Calculated properties

The etch step (*O)3Si(OH) + HF(g) + NH3(g) → (*O)3SiF + H2O(g) + NH3(g) (HF replacing OH, with NH3 as the proton's relay) on amorphous SiO₂ surface bearing 1.4 free OH groups per square nanometer (Si site, reactant r(Si-O) = 1.62, 1.63, 1.65, 1.66 Å, rupture of the 1.62 Å bond, A_cell = 1.45 nm²) was studied in HSE06-D3(BJ)//r2SCAN+rVV10 with a ωB97M-V cluster correction (remark: r2SCAN+rVV10 missed its lab check on barriers; a lower path may exist; one patch of a glass that a learned potential made; one site of one small amorphous model; the surface is metastable, as it has a lower form), where its energy barrier from the adsorbed reactants to the transition state equals 0.64 eV, its ΔE‡ measured from the separated reactants equals -0.70 eV, its activation energy E_a of the reverse reaction from an intermediate equals 0.46 eV and its overall energy barrier (largest increase from any state to a subsequent one, including desorption) equals 0.97 eV.
Within RPBE//r2SCAN+rVV10, the reaction Si3H8(g) + H* → Si2H5* + SiH4(g) (exchange with a surface group; the molecule's Si atom gives one of its own H atoms to the leaving group, and takes the surface's) at a surface Ge atom on H-covered Ge(001)-2×1 (2.56 nm² cell) (remark: not checked against measurements) is found to have an activation barrier from the adsorbed state of 1.52 eV, an apparent barrier referenced to separated reactants of 1.94 eV, an activation energy of the reverse reaction starting from the adsorbed products of 1.86 eV and an overall energy barrier including desorption (largest rise from any state to a later one) of 1.94 eV.
Within rev-vdW-DF2//r2SCAN+rVV10, the ligand transfer F* + AlCl2(CH3) → Cl* + AlFCl(CH3), which hands Cl to a top Al atom (originally bonded to 3 O and 3 F) on (0001) surface of fluorinated α-Al₂O₃, 15.3 F atoms/nm² (lateral cell area of 1.37 nm²) (remark: r2SCAN+rVV10 missed its lab check on barriers; a surface atom is also pulled from its site) is found to have an intrinsic activation energy (relative to the adsorbed reactant) of 1.43 eV, an energy of the TS referenced to the separated reactants of 1.10 eV and an E_a,rev (from the adsorbed products) of 0.41 eV.
Within rev-vdW-DF2//r2SCAN+rVV10, the reaction O-Ti(OiPr)3* + H2O → O-Ti(OH)(OiPr)2* + iPrOH (co-reactant's ligand exchange; following O-H* + Ti(OiPr)4 → O-Ti(OiPr)3* + iPrOH; the grafted Ti is bonded to two O of the surface) on hydroxylated monoclinic HfO₂(1̄11) surface with terminal and bridging OH densities of 2.3 and 2.3 nm⁻², respectively (1.31 nm² slab cell) (remark: r2SCAN+rVV10 missed its lab check on barriers; the barrier may be largely the molecule's release from another site) is found to have an activation barrier from the adsorbed state of 1.49 eV, an apparent barrier referenced to separated reactants of 0.36 eV and an activation energy of the reverse reaction starting from the adsorbed products of 0.08 eV.
Within HSE06-D3(BJ)//r2SCAN+rVV10 with a ωB97M-V cluster correction, the reaction Si-H* + W(NtBu)2(NMe2)2 → Si-NMe2* + WH(NtBu)2(NMe2) (ligand's swap with surface hydrogen) on Si(100)-(2×1) with a monolayer of hydrogen (one H on every dimerized Si) (periodic cell with a 1.18 nm² cross section) (remark: not checked against measurements) is found to have an E_a (from the adsorbed state) of 0.95 eV, an E(TS) − E(separated reactants) of 0.06 eV, an E_a,rev (from adsorbed products) of 0.86 eV and an overall energy barrier including desorption (largest rise from any state to a subsequent one) of 0.95 eV.